## ordered CaCu2As0.5P1.5 (P-4m2)
r2SCAN results
EFG tensor eigenvalue V_zz for Ca: 1.02 ×10²¹ V/m²
Ca-site field-gradient asymmetry parameter: 0.03
unsigned quadrupole coupling constant (QCC) of Ca: 1.01 MHz
highest Ca NQR frequency: 0.216 MHz
EFG tensor eigenvalue V_zz for As: -19.3 ×10²¹ V/m²
As-site field-gradient asymmetry parameter: 0.00